First-principles data

We ran GGA-PBEsol on La2Pd4AgSi3 (P-4m2) and found that its mean density of states in a window of roughly ±0.4 eV centred on E_F is 0.584 states/eV per atom.

When a neutral In vacancy (site 2 of 2) in In3Al2N5 (Imm2) (30-atom cell) is calculated with LDA, the net μ_spin per cell is 2.998 Bohr magnetons and the highest spin moment of any atom is 0.646 Bohr magnetons.

We ran r²SCAN on Se_{Te}^{0} (4-fold site) in BaTeSe (Imm2) (36-atom cell, chemical potentials of the pure elements) and found that its defect formation energy is 0.23 eV.

We ran HSE on InSn5(010) (Cmmm) (7.2 Å thick film) (remark: doubtful: it includes the strain energy of another functional's geometry) and found that its surface energy is 0.47 J m-2.

We ran r²SCAN on Bi4Se4ICl3 (Pm) and found that its density ρ is 6.050 g/cm^3, its mean nearest-neighbour distance is 2.827 Å, its lattice constant a is 7.851 Å, its lattice parameter b is 4.093 Å, its c-axis lattice parameter is 11.84 Å and its ∠(a, c) of the conventional cell is 91.97 degrees.

We ran r2SCAN+D3(BJ)-ATM on v_{Mo}^{0} (next to 12 Al) in Mo2PtAl9 (R3) (calculated in a cell of 48 atoms) and found that its mean density of states in a window of roughly ±0.4 eV centred on E_F is 0.418 states/eV per atom.

When Ti3MoC4(100) (I4/mmm) (10.7 Å thick film) is calculated with BEEF-vdW (remark: doubtful: it includes the strain energy of another functional's geometry), the surface energy is 1.50 J m-2.

When the (11-20) surface of NaCd4As3 (R-3m) (6.7 Å film) is calculated with SOGGA, the work function φ is 4.50 eV.

When Cs4CuAg3O4 (Fmm2) is calculated with r2SCAN+D3(BJ) (remark: doubtful), the reciprocal of the direction-averaged inverse hole effective mass is 3.385 m0.

We ran r²SCAN on Zn_{Mn} (site 2 of 3) in Mn3Fe2Pd2Ni3 (P4mm) (8.33% Zn-doped) and found that its mean density of states in a window of roughly ±0.4 eV centred on E_F is 0.502 states/eV per atom, its degree of spin polarisation around E_F is -47.92 %, its net μ_spin per cell is 77.39 Bohr magnetons and its highest spin moment of any atom is 3.833 Bohr magnetons.

When Bi_{Hf} in ordered Hf0.2Ti0.8N (I4/mmm) (1 out of 5) is calculated with HSE, the mean density of states in a window of roughly ±0.4 eV centred on E_F is 0.322 states/eV per atom.

When v_{Al}^{0} (next to 10 Al and 2 Ti) in TiAl7 (Fm-3m) (calculated in a cell of 32 atoms) is calculated with HSE, the mean density of states in a window of roughly ±0.4 eV centred on E_F is 0.484 states/eV per atom.

We ran r²SCAN on v_{Nb}^{0} in Nb2IrCo3 (P6_3/mmc) (calculated in a cell of 36 atoms) (remark: doubtful: the cells may be in different spin or electronic states, so their differences needn't come from the stated change) and found that its mean density of states in a window of roughly ±0.4 eV centred on E_F is 1.111 states/eV per atom and its net μ_spin per cell is 27.89 Bohr magnetons.

We ran HSE on MgCdSSe(010) (Pm) (18.7 Å thick film) and found that its mean nearest-neighbour distance is 2.486 Å, its slab thickness between the outermost nuclei is 17.08 Å and its minimum nearest-neighbour distance is 2.370 Å.

When MgAg2SiS4 (I-42m) is calculated with optB88-vdW, the reciprocal of the direction-averaged inverse hole effective mass is 1.079 m0.

We ran HSE on CaMgAu2(110) (P4/mmm) (7.2 Å thick film) and found that its calculated band gap is 0.00 eV.